Computed values

Task: estimate the r²SCAN+rVV10 and r²SCAN result for Mg3LaSb3 (R-3, no. 148).
Answer: wavenumber ν̃ of the most intense IR line 224 1/cm, intensity of the strongest IR band 977 km/mol, total infrared intensity 2462 km/mol and maximum polar-mode LO frequency ωLO 266 1/cm